Calculated properties

Within MACE-MPA-0 (machine-learned potential), Al2Ba2O5 in Immm is found to have a lowest zone-centre optic mode frequency (negative when imaginary) of -47.14 1/cm.
Within MACE-MPA-0 (machine-learned potential), CoCr6Nb2NiTa2 in P2/m is found to have a lowest zone-centre optic mode frequency (negative when imaginary) of -30.50 1/cm.
Within PET-OMat-S (machine-learned potential), Ba2CdSeO6 in Fm-3m is found to have a lowest zone-centre optic mode frequency (negative when imaginary) of 42.34 1/cm.
Within SevenNet-0 (machine-learned potential), AgCuHgSnTe4 in I-4 is found to have a lowest zone-centre optic mode frequency (negative when imaginary) of 32.04 1/cm.
Within r2SCAN+D3(BJ), urea phase IV (CH4N2O) (0.5 GPa) is found to have a lowest zone-centre optic mode frequency (negative when imaginary) of 85.57 1/cm.
Sb4Se3 in R-3m was studied in PET-OMAD-S+D3(BJ) (machine-learned potential), where its lowest zone-centre optic mode frequency (negative when imaginary) equals 40.42 1/cm.
Within PET-MAD-S 1.6 (machine-learned potential), C2Mo3N2Nb in R-3m is found to have a lowest zone-centre optic mode frequency (negative when imaginary) of -64.79 1/cm.
Within DFT (PBEsol), Co2CuRu2 in I4mm is found to have a lowest zone-centre optic mode frequency (negative when imaginary) of 109.9 1/cm.
Within DFT (PBEsol), GaRu3 in Pm-3m is found to have a lowest zone-centre optic mode frequency (negative when imaginary) of 49.83 1/cm.
Au8Li in I4/mmm was studied in DFT-LDA, where its lowest zone-centre optic mode frequency (negative when imaginary) equals 62.80 1/cm.
Within SevenNet-0 (machine-learned potential), CuOScSe in R-3m is found to have a lowest zone-centre optic mode frequency (negative when imaginary) of 82.74 1/cm.
CsRbBrI in P4/mmm (-2% uniaxial strain along [100]) was studied in optB88-vdW, where its lowest zone-centre optic mode frequency (negative when imaginary) equals 27.11 1/cm.